* chromium–osmium neutral-atom pair in isolation, lowest electronic state found, head-on collision, vs. center-of-mass energy: scalar-relativistic CCSD(T) (remark: not checked against measurements; lacks spin-orbit coupling, which matters here) distance of closest approach (at 30 eV) 1.258 Å, distance of closest approach (at 100 eV) 1.047 Å
* aluminum–bismuth neutral-atom pair in isolation, lowest electronic state found, head-on collision, vs. center-of-mass energy: scalar-relativistic LDA (remark: not checked against measurements; lacks spin-orbit coupling, which matters here) distance of closest approach (at 1 eV) 1.889 Å, distance of closest approach (at 3 eV) 1.791 Å, distance of closest approach (at 10 eV) 1.596 Å, distance of closest approach (at 30 eV) 1.351 Å, distance of closest approach (at 100 eV) 1.065 Å
* barium–lead neutral-atom pair in isolation, lowest electronic state found, head-on collision, vs. center-of-mass energy: scalar-relativistic r2SCAN (remark: not checked against measurements) distance of closest approach (at 300 eV) 1.061 Å, distance of closest approach (at 1000 eV) 0.794 Å, distance of closest approach (at 3000 eV) 0.582 Å
* titanium–iron neutral-atom pair in isolation, lowest electronic state found, head-on collision, vs. center-of-mass energy: scalar-relativistic CCSD(T) (remark: not checked against measurements) distance of closest approach (at 30 eV) 1.080 Å, distance of closest approach (at 100 eV) 0.875 Å, distance of closest approach (at 300 eV) 0.688 Å, distance of closest approach (at 1000 eV) 0.507 Å, distance of closest approach (at 3000 eV) 0.3411 Å
* krypton–platinum neutral-atom pair in isolation, lowest electronic state found, head-on collision, vs. center-of-mass energy: scalar-relativistic MP2 (remark: not checked against measurements; lacks spin-orbit coupling, which matters here) distance of closest approach (at 1 eV) 1.973 Å, distance of closest approach (at 3 eV) 1.848 Å, distance of closest approach (at 10 eV) 1.654 Å, distance of closest approach (at 30 eV) 1.437 Å, distance of closest approach (at 100 eV) 1.177 Å
* zirconium–osmium neutral-atom pair in isolation, lowest electronic state found, head-on collision, vs. center-of-mass energy: scalar-relativistic MP2 (remark: not checked against measurements) distance of closest approach (at 300 eV) 0.941 Å
* calcium–cadmium neutral-atom pair in isolation, lowest electronic state found, head-on collision, vs. center-of-mass energy: scalar-relativistic ωB97M-V (remark: not checked against measurements) distance of closest approach (at 1 eV) 2.629 Å, distance of closest approach (at 3 eV) 2.239 Å, distance of closest approach (at 10 eV) 1.771 Å, distance of closest approach (at 30 eV) 1.415 Å, distance of closest approach (at 100 eV) 1.085 Å, distance of closest approach (at 300 eV) 0.826 Å
* bromine–bismuth neutral-atom pair in isolation, lowest electronic state found, head-on collision, vs. center-of-mass energy: scalar-relativistic r2SCAN (remark: not checked against measurements; lacks spin-orbit coupling, which matters here) distance of closest approach (at 1 eV) 2.024 Å, distance of closest approach (at 3 eV) 1.938 Å, distance of closest approach (at 10 eV) 1.761 Å, distance of closest approach (at 30 eV) 1.528 Å, distance of closest approach (at 100 eV) 1.231 Å
* beryllium–tungsten neutral-atom pair in isolation, lowest electronic state found, head-on collision, vs. center-of-mass energy: scalar-relativistic r2SCAN (remark: not checked against measurements; lacks spin-orbit coupling, which matters here) distance of closest approach (at 1 eV) 1.740 Å, distance of closest approach (at 3 eV) 1.562 Å, distance of closest approach (at 10 eV) 1.297 Å, distance of closest approach (at 30 eV) 1.041 Å, distance of closest approach (at 100 eV) 0.791 Å
* an isolated pair of neutral O and Mn atoms, lowest electronic state found, head-on collision, by centre-of-mass energy: scalar-relativistic Hartree-Fock (remark: not checked against measurements) distance of closest approach (at 3000 eV) 0.2311 Å
* chromium–krypton neutral-atom pair in isolation, lowest electronic state found, head-on collision, vs. center-of-mass energy: scalar-relativistic LDA (remark: not checked against measurements) distance of closest approach (at 1 eV) 2.151 Å, distance of closest approach (at 3 eV) 1.899 Å, distance of closest approach (at 10 eV) 1.597 Å, distance of closest approach (at 30 eV) 1.329 Å, distance of closest approach (at 100 eV) 1.042 Å, distance of closest approach (at 300 eV) 0.803 Å
* zinc–ruthenium neutral-atom pair in isolation, lowest electronic state found, head-on collision, vs. center-of-mass energy: scalar-relativistic CCSD(T) (remark: not checked against measurements) distance of closest approach (at 1 eV) 1.964 Å, distance of closest approach (at 3 eV) 1.806 Å, distance of closest approach (at 10 eV) 1.578 Å, distance of closest approach (at 30 eV) 1.335 Å, distance of closest approach (at 100 eV) 1.065 Å, distance of closest approach (at 300 eV) 0.830 Å
* potassium–gallium neutral-atom pair in isolation, lowest electronic state found, head-on collision, vs. center-of-mass energy: scalar-relativistic MP2 (remark: not checked against measurements) distance of closest approach (at 1 eV) 2.277 Å, distance of closest approach (at 3 eV) 1.987 Å, distance of closest approach (at 10 eV) 1.617 Å, distance of closest approach (at 30 eV) 1.302 Å, distance of closest approach (at 100 eV) 0.990 Å, distance of closest approach (at 300 eV) 0.731 Å
* calcium–osmium neutral-atom pair in isolation, lowest electronic state found, head-on collision, vs. center-of-mass energy: scalar-relativistic CCSD(T) (remark: not checked against measurements; lacks spin-orbit coupling, which matters here; less sure, as one determinant describes the pair poorly) distance of closest approach (at 1 eV) 1.926 Å
* an isolated pair of neutral Te and Ta atoms, lowest electronic state found, head-on collision, by centre-of-mass energy: scalar-relativistic MP2 (remark: not checked against measurements; lacks spin-orbit coupling, which matters here) distance of closest approach (at 1 eV) 1.935 Å, distance of closest approach (at 3 eV) 1.877 Å, distance of closest approach (at 10 eV) 1.740 Å, distance of closest approach (at 30 eV) 1.536 Å, distance of closest approach (at 100 eV) 1.254 Å
* an isolated pair of neutral Ar and Ru atoms, lowest electronic state found, head-on collision, by centre-of-mass energy: scalar-relativistic MP2 (remark: not checked against measurements) distance of closest approach (at 3 eV) 1.865 Å, distance of closest approach (at 10 eV) 1.576 Å, distance of closest approach (at 30 eV) 1.307 Å, distance of closest approach (at 100 eV) 1.028 Å, distance of closest approach (at 300 eV) 0.801 Å, distance of closest approach (at 1000 eV) 0.563 Å
* an isolated pair of neutral P and W atoms, lowest electronic state found, head-on collision, by centre-of-mass energy: scalar-relativistic MP2 (remark: not checked against measurements; lacks spin-orbit coupling, which matters here; less sure, as one determinant describes the pair poorly) distance of closest approach (at 100 eV) 1.040 Å
* neon–copper neutral-atom pair in isolation, lowest electronic state found, head-on collision, vs. center-of-mass energy: scalar-relativistic Hartree-Fock (remark: not checked against measurements) distance of closest approach (at 1 eV) 1.994 Å, distance of closest approach (at 3 eV) 1.604 Å, distance of closest approach (at 10 eV) 1.304 Å, distance of closest approach (at 30 eV) 1.080 Å, distance of closest approach (at 100 eV) 0.836 Å, distance of closest approach (at 300 eV) 0.610 Å
* zinc–arsenic neutral-atom pair in isolation, lowest electronic state found, head-on collision, vs. center-of-mass energy: scalar-relativistic Hartree-Fock (remark: not checked against measurements) distance of closest approach (at 1000 eV) 0.575 Å, distance of closest approach (at 3000 eV) 0.4002 Å
* nitrogen–lanthanum neutral-atom pair in isolation, lowest electronic state found, head-on collision, vs. center-of-mass energy: scalar-relativistic r2SCAN (remark: not checked against measurements) distance of closest approach (at 300 eV) 0.676 Å, distance of closest approach (at 1000 eV) 0.4586 Å, distance of closest approach (at 3000 eV) 0.2968 Å
* xenon–lutetium neutral-atom pair in isolation, lowest electronic state found, head-on collision, vs. center-of-mass energy: scalar-relativistic r2SCAN (remark: not checked against measurements) distance of closest approach (at 1000 eV) 0.742 Å, distance of closest approach (at 3000 eV) 0.548 Å
* chlorine–yttrium neutral-atom pair in isolation, lowest electronic state found, head-on collision, vs. center-of-mass energy: scalar-relativistic Hartree-Fock (remark: not checked against measurements) distance of closest approach (at 1 eV) 1.840 Å, distance of closest approach (at 3 eV) 1.769 Å, distance of closest approach (at 10 eV) 1.608 Å, distance of closest approach (at 30 eV) 1.376 Å, distance of closest approach (at 100 eV) 1.066 Å, distance of closest approach (at 300 eV) 0.799 Å
* rubidium–tungsten neutral-atom pair in isolation, lowest electronic state found, head-on collision, vs. center-of-mass energy: scalar-relativistic PBE0 (remark: not checked against measurements; lacks spin-orbit coupling, which matters here) distance of closest approach (at 1 eV) 2.307 Å, distance of closest approach (at 3 eV) 2.072 Å, distance of closest approach (at 10 eV) 1.769 Å, distance of closest approach (at 30 eV) 1.489 Å, distance of closest approach (at 100 eV) 1.191 Å
* magnesium–calcium neutral-atom pair in isolation, lowest electronic state found, head-on collision, vs. center-of-mass energy: scalar-relativistic LDA (remark: not checked against measurements) distance of closest approach (at 1 eV) 2.550 Å, distance of closest approach (at 3 eV) 2.098 Å, distance of closest approach (at 10 eV) 1.569 Å, distance of closest approach (at 30 eV) 1.238 Å, distance of closest approach (at 100 eV) 0.904 Å, distance of closest approach (at 300 eV) 0.625 Å
* nickel–arsenic neutral-atom pair in isolation, lowest electronic state found, head-on collision, vs. center-of-mass energy: scalar-relativistic CCSD(T) (remark: not checked against measurements) distance of closest approach (at 1 eV) 1.669 Å, distance of closest approach (at 3 eV) 1.586 Å, distance of closest approach (at 10 eV) 1.426 Å, distance of closest approach (at 30 eV) 1.227 Å, distance of closest approach (at 100 eV) 0.993 Å
* pair of neutral Hg atoms in vacuum, lowest electronic state found, head-on collision, vs. center-of-mass energy: scalar-relativistic Hartree-Fock (remark: not checked against measurements) distance of closest approach (at 1000 eV) 0.805 Å, distance of closest approach (at 3000 eV) 0.603 Å
* an isolated pair of neutral Ti and Xe atoms, lowest electronic state found, head-on collision, by centre-of-mass energy: scalar-relativistic PBE0 (remark: not checked against measurements) distance of closest approach (at 1000 eV) 0.615 Å, distance of closest approach (at 3000 eV) 0.4302 Å
* molybdenum–lead neutral-atom pair in isolation, lowest electronic state found, head-on collision, vs. center-of-mass energy: scalar-relativistic MP2 (remark: not checked against measurements; lacks spin-orbit coupling, which matters here) distance of closest approach (at 1 eV) 2.178 Å, distance of closest approach (at 3 eV) 2.033 Å, distance of closest approach (at 10 eV) 1.809 Å, distance of closest approach (at 30 eV) 1.563 Å, distance of closest approach (at 100 eV) 1.258 Å
* vanadium–thallium neutral-atom pair in isolation, lowest electronic state found, head-on collision, vs. center-of-mass energy: scalar-relativistic CCSD(T) (remark: not checked against measurements; lacks spin-orbit coupling, which matters here) distance of closest approach (at 1 eV) 2.146 Å, distance of closest approach (at 3 eV) 1.980 Å, distance of closest approach (at 10 eV) 1.728 Å, distance of closest approach (at 30 eV) 1.455 Å, distance of closest approach (at 100 eV) 1.147 Å
* sodium–thallium neutral-atom pair in isolation, lowest electronic state found, head-on collision, vs. center-of-mass energy: scalar-relativistic ωB97M-V (remark: not checked against measurements) distance of closest approach (at 300 eV) 0.785 Å, distance of closest approach (at 1000 eV) 0.551 Å, distance of closest approach (at 3000 eV) 0.3787 Å
* chlorine–strontium neutral-atom pair in isolation, lowest electronic state found, head-on collision, vs. center-of-mass energy: scalar-relativistic PBE0 (remark: not checked against measurements) distance of closest approach (at 1000 eV) 0.536 Å, distance of closest approach (at 3000 eV) 0.3618 Å
* scandium–nickel neutral-atom pair in isolation, lowest electronic state found, head-on collision, vs. center-of-mass energy: scalar-relativistic MP2 (remark: not checked against measurements; far from CCSD(T), as second order isn't enough) distance of closest approach (at 1 eV) 1.399 Å, distance of closest approach (at 3 eV) 1.358 Å, distance of closest approach (at 10 eV) 1.260 Å, distance of closest approach (at 30 eV) 1.112 Å